When an O atom (bonded to 1 In and 3 Zn at 1.92 to 2.14 Å) in amorphous ternary oxide containing indium and zinc in a mole ratio of 1 to 3 (melt-quench model no. 2, without defects) is calculated with HSE06 on r2SCAN geometries (remark: such values missed their lab check; a learned potential made the glass), the ¹⁷O quadrupole coupling constant (C_Q) is -2.40 MHz.
When O-adatom-covered ε-TaN(10-11) (N-terminated) (cell cross-section 1.12 nm^2) is calculated with RPBE//rev-vdW-DF2 (remark: not checked against measurements; the surface itself rearranges), the average formation energy per adsorbate with respect to O2 gas, 7.1 adsorbates/nm² is -3.48 eV and the average formation energy per adsorbate with respect to O2 gas, 10.7 adsorbates/nm² is -3.11 eV.
When the Σ49 (853)[-111] symmetric tilt grain boundary in fcc Cu is calculated with PBEsol + Landauer transport (remark: the same calculation in r2SCAN missed its lab check), the specific resistance is 0.163 fΩ m², the R̄ is 15.7 % and the areal Landauer conductance is 0.9602 ×10¹⁵ S/m².
When an Al atom (bonded to 2 C and Cl, and to N of the surface) of intact adsorbed AlMe2Cl on Si(100)-(2×1), with one NH2 and one H on each dimer, and every NH2 on the same side of the row (coverage 0.85 per nm²) is calculated with r2SCAN on r2SCAN+rVV10 geometries, the ground-state QTAIM charge of Al is 2.33 e, the Bader charge of Al with the core hole (hole charge included) is 2.44 e and the ΔN_Bader of the adsorbate (core-hole state minus ground state, overestimates charge transfer) is 0.19.
When the perfect 60° dislocation in BAs (F-43m) (Burgers vector 1/2⟨110⟩, line along ⟨110⟩, glide plane (111), core structure: glide set, with a 5/7 ring and a single period, dipole array with cores 17 Å apart) is calculated with r2SCAN (remark: not checked against measurements), the lowest Voronoi volume change per atom with respect to the bulk, B core is -10.1 % and the maximum change in atomic Voronoi volume relative to bulk at the B core is 16.4 %.
We ran PBE0-D3(BJ)//ωB97X-D3(BJ) on gaseous RuOCl2 (name: dichlorooxoruthenium) (remark: a ground state's spin is unsure) and found that its electronic energy of the triplet state with respect to the singlet state is 0.05 eV.
We ran G0W0@r2SCAN + r2SCAN relaxation energies on the aluminum interstitial in Si2CN4 (Aea2) (remark: a lower state may be missing; the host's gap may be too narrow; not converged with the cell's size; not checked against measurements) and found that its (+1/0) level relative to the valence band maximum is 3.32 eV and its (0/−1) level relative to the valence band maximum is 3.90 eV.
When Si(OH)3-NHSi(OH)3 in water (reactant, before attack at the bond written as a dash) is calculated with B3LYP-D4/C-PCM, the Si–N(leaving group) distance is 1.708 Å.
We ran rev-vdW-DF2 on the surface reaction CHNH2_ads → CNH2_ads + H_ads on IrAl(110), Al/Ir termination (remark: not checked against measurements) and found that its reaction energy with each species adsorbed separately is -0.31 eV.
We ran r2SCAN+rVV10 on a Cl atom (bonded to Ti; Cl-Ti 2.22 Å) of intact adsorbed TiCl4 on bare CoSi2(111), ending in a Si-Co-Si trilayer (coverage 0.91 per nm²) (remark: at best metastable, as a reacted form is lower) and found that its height relative to the topmost heavy atom of the surface before adsorption is 3.1 Å.
When gaseous PH2(NH2) (name: aminophosphine) is calculated with CCSD(T)//ωB97X-D3(BJ) (remark: not checked against measurements), the IE_v is 9.89 eV and the adiabatic ionization energy is 8.56 eV.
We ran HSE06 on r2SCAN geometries on SnO2 (P42/mnm) heavily doped with W to 1.1×10²¹ cm⁻³ (4.17% substitution of Sn) (non-SOC calculation, ordered array of neutral impurities, host at its undoped r2SCAN lattice constants) (remark: not checked against measurements; dopant states pin the Fermi level, so the carrier count is an estimate) and found that its mean energy of the lowest minority-spin W d level in the conduction band (above the valence band edge) is 5.08 eV, its bottom of the lowest minority-spin W d level in the conduction band (above the valence band edge) is 5.05 eV, its top of the lowest minority-spin W d level in the conduction band (above the valence band edge) is 5.10 eV, its filling of the lowest minority-spin W d level in the conduction band is 0.0 % and its share on W of the lowest minority-spin W d level in the conduction band is 56 %.